r2SCAN+rVV10//rev-vdW-DF2 gives the reaction Rh(acac)(cod)(g) + 11/4 chd(g) → Rh(s) + 55/12 C6H6(g) + 2 CO(g) + 27/4 H2(g) (acac: acetylacetonate, chd: 1,3-cyclohexadiene, cod: 1,5-cyclooctadiene) (remark: this method missed its lab check, putting depositions too far uphill) an electronic contribution to the reaction energy of 3.96 eV, a Gibbs free energy of reaction at 200 °C and 1 bar partial pressure of each gas of -3.68 eV, a Gibbs free energy of reaction at 300 °C and 1 bar partial pressure of each gas of -4.94 eV and a Gibbs free energy of reaction at 400 °C and 1 bar partial pressure of each gas of -6.21 eV.
r2SCAN+rVV10 predicts that wurtzite ZnO doped with 25% Be on the cation sites ((0001) film at -2% biaxial strain, one quasi-random Zn36Be12O48 cell, single domain) (remark: not checked against measurements; linear only in small strains) has a stress-form piezoelectric constant (e33) of 0.60 C/m², a stress-form piezoelectric constant (e31) of -0.81 C/m², a stress-form piezoelectric constant (e15) of -0.56 C/m² and an effective e31 of a clamped film of -1.08 C/m².
r2SCAN+rVV10 predicts that tetrakis(ethylmethylamido)hafnium adsorbed on a full inhibitor layer of trimethoxy(propyl)silane (bound by Si(nPr)(OMe)3 → SiC6H15O3* + ½ H2; 1.9 per nm²) on pristine Ru(0001) (1.57 nm² cell) has a nearest molecule-to-inhibitor H-H distance of 2.24 Å, a precursor Hf height above the top non-hydrogen atom of the undisturbed layer of 2.3 Å and a Bader charge of the adsorbate of 0.01 e.
transition-state theory on HSE06-D3(BJ)//r2SCAN+rVV10 predicts that 1-hexyne adsorbed on amorphous SiO2 with 4.1 OH per nm² (1.45 nm² cell, gas at 10 Pa) (remark: not checked against measurements; one patch of a glass that a learned potential made; the slab has a lower form) has a lg θ_eq for molecular adsorption at 250 °C, with no reactions considered of -4.1.
HSE gives a Cd-on-Hf substitution in m-HfO2 (net spin 1 μB at charge +1 and 0 μB at charge 0) (remark: the same atoms are lower as another defect; the host also self-traps holes; such energies were too low in their lab check) a Franck-Condon photoionization energy for hole release from charge +1 of 1.91 eV.
scalar-relativistic r2SCAN predicts that an isolated system of one neutral carbon atom and one neutral platinum atom (lowest electronic state found, spin-unrestricted) has a difference between the numbers of majority- and minority-spin electrons at 1.1 Å of 0.00, a difference between the numbers of majority- and minority-spin electrons at 1.2 Å of 0.00, a difference between the numbers of majority- and minority-spin electrons at 1.3 Å of 0.00, a difference between the numbers of majority- and minority-spin electrons at 1.4 Å of 0.00 and a difference between the numbers of majority- and minority-spin electrons at 1.5 Å of 0.00.
B2GP-PLYP-D3(BJ)//ωB97X-D3(BJ) gives the gas-phase dissociative ionization e⁻ + EtNH2 → NH2CH2CH2⁺ (rearranged) + H + 2 e⁻ (parent molecule: ethylamine) (remark: this method's mean absolute error is over its lab check's limit) a thermochemical reaction threshold ΔE(0 K) of 9.43 eV.
HSE predicts that HfO2:(Lu,Nb) in the polar Pca2₁ phase, on 3.12% and 3.12% of cation sites respectively (stress-free, one quasi-random Hf30LuNbO64 cell, single domain, axis 1 the long one and 3 along the polarization as counted from fluorite) (remark: not checked against measurements) has a piezoelectric coefficient d33 of -1.6 pm/V, a piezoelectric coefficient d31 of -4.5 pm/V, a piezoelectric coefficient d32 of -1.5 pm/V, a piezoelectric coefficient d15 of -3.7 pm/V, a piezoelectric coefficient d24 of 5.8 pm/V and an effective piezoelectric coefficient d33,f of a clamped film along c of -3.21 pm/V.
rev-vdW-DF2 gives SiH3N(C(CH3)(NCH3))(CH3) adsorbed on Si-terminated IrSi(011) (axes b < a < c) (remark: this method missed its lab check on binding energies; some starts fell apart, so it may be short-lived) a harmonic ΔG_ads at 200 °C, 10 Pa of -0.27 eV, a harmonic ΔG_ads at 300 °C, 10 Pa of 0.02 eV and a harmonic ΔG_ads at 400 °C, 10 Pa of 0.31 eV.
r2SCAN+rVV10 with HSE06 band edges gives a Ge-on-Hf substitution in CdI2-type HfS2 (remark: a charge may not be stable) an ε(2+/0) − E_v of 0.04 eV, an E_c − ε(2+/0) of 1.82 eV, an acceptor ionization energy (0/1-) of 1.11 eV, an E_c − ε(0/1-) of 0.75 eV, an ε(1-/2-) − E_v of 1.18 eV and an E_c − ε(1-/2-) of 0.68 eV.
r2SCAN+rVV10//rev-vdW-DF2 gives SiCl2 on Si-terminated CoSi2(111) (remark: the same calculation in rev-vdW-DF2 missed its lab check) an E_ads (negative if bound) of -2.75 eV and a ΔE_form with HCl, SiH4 and H2 gases as the energy reference of -2.66 eV.
r2SCAN molecular dynamics predicts that the recoil ejection of SiF2 from the surface of F/Si(100) at a coverage of 8.5 nm⁻² (substrate initially bare with p(2×2) buckled dimers) (kick along the outward normal to the group SiF2 as a whole, which has 2 Si-Si bonds to the surface and whose Si lies 1.49 Å below the highest atom, 1.18 nm² cell at 0 K, one trajectory after a recoil of 5.12 eV) (remark: may be off, as the trajectory didn't conserve energy well) has a restoring force on the SiF2 group at t = 14.58 fs of 2.78 eV/Å, a restoring force on the SiF2 group at t = 29.42 fs of 3.25 eV/Å, a restoring force on the SiF2 group at t = 50.17 fs of 3.18 eV/Å, a restoring force on the SiF2 group at t = 262.66 fs of -0.22 eV/Å, a restoring force on the SiF2 group at t = 377.07 fs of 0.02 eV/Å and a restoring force on the SiF2 group at t = 465.34 fs of -0.04 eV/Å.